HISS + one-dimensional multiphonon theory with HSE06 coupling gives S on O's site in InGaZnO4 (space group P2/m) (with its cations ordered, on the O site with 2 Ga + 2 Zn neighbours at a mean 2.03 Å, net spin 1 μB at charge +1 and 0 μB at charge 0, in a metastable form at charge 0) (remark: one charge is never the lowest (negative U); other routes probably dominate; depends on where the coupling is taken; such values missed their lab check badly, and real capture can be far faster) a direct multiphonon-emission cross section for conduction-band electron capture at 300 K, q = +1 of 6.5e-24 cm².

ωB97M-V//r2SCAN+rVV10 gives the reaction O-SiMe2(NMe2)* + H → O-SiMe(NMe2)* + CH4 (ligand's removal by a hydrogen atom; following O-H* + SiMe2(NMe2)2 → O-SiMe2(NMe2)* + HNMe2; the grafted Si is bonded to one O of the surface) on silanol-terminated SiO₂(101) in the α-cristobalite structure, α_OH = 4.9 OH/nm² (single silanols only) (in-plane supercell area 1.63 nm²) (remark: not checked against measurements) a surface reaction barrier from the adsorbed reactant, E_act of 1.35 eV, an E_TS relative to separated reactants of 1.39 eV, an E_b,rev referenced to the adsorbed products of 2.06 eV and an overall energy barrier including desorption (largest rise from any state to a later one) of 1.39 eV.